Simulation summary

compound & space group & case & functional & remark & DOS near E$_F$ (about ±0.2 eV) [states/eV per atom] \\
\hline
CaIr2In7 & I4/mmm & (100) surface, 9.1 Å film & r2SCAN+SOC & - & 0.562 \\
hexagonal C2 Ga1 Ge1 Hf4(11$\bar{2}$0) surface & P$\bar{6}$m2, no. 187 & 8.2 Å thick film & DFT-HSE06 & - & 0.486 \\
SrBiAs & Cmcm & (001) surface, 6.5 Å film & DFT-HSE06 & doubtful & 0.536 \\
HfRhSi & - & (100) film, about 13 Å thick & DFT-HSE06 & - & 0.399 \\
trigonal SiTe (silicon monotelluride) & P$\bar{3}$m1, no. 164 & nanosheet, 1-layer slab & r2SCAN+rVV10 & - & 0.097 \\
orthorhombic Ca-Mg-Au-In compound CaMgAuIn(010) surface & Cmc2$_1$, no. 36 & 5.2 Å thick film & DFT-r2SCAN & - & 0.682 \\
orthorhombic Pt-Al compound Pt$_2$Al(100) surface & Pnma, no. 62 & 5.4 Å thick film & mBEEF & - & 0.569 \\
tetragonal Nb-Mo-Zn compound Nb$_2$MoZn(110) surface & P4/mmm, no. 123 & 11.5 Å thick film & DFT-r2SCAN & - & 0.728 \\